{"formula": "Ca₃MgF₈", "sg": "Immm, #71", "xc": "HSE06", "average distance from Ca to its 6 nearest neighbors [angstrom]": 2.259}
{"formula": "HfTi5Ga6", "sg": "Immm", "case": "(001) surface, 6.0 Å film", "xc": "r2SCAN", "mean nearest-neighbor separation [angstrom]": 2.804, "slab thickness d between the centres of the outermost atoms [angstrom]": 4.111, "minimum interatomic distance [angstrom]": 2.786}
{"formula": "Ni", "sg": "Fm-3m", "case": "Mg substituting for Ni, 1 in 27", "xc": "HISS", "remark": "doubtful: the cell isn't fully relaxed", "N(E) within ~0.4 eV of E_F [states/eV per atom]": 0.263, "spin polarization near the Fermi level [%]": -41.83, "total spin magnetic moment of the cell [Bohr magnetons]": 22.38, "largest atomic spin magnetic moment [Bohr magnetons]": 1.093}
{"formula": "In₄P₃Sb", "sg": "P1, #1", "case": "Pb substitutional on In (site 1 of 8), substitution level 1/16", "xc": "r2SCAN", "cell parameter a [angstrom]": 4.305, "cell parameter along the b axis [angstrom]": 7.481, "lattice constant c [angstrom]": 14.72, "average nearest-neighbor distance at the 4-coordinate dopant site [angstrom]": 2.743, "ΔV_atom/V_atom [%]": 1.484}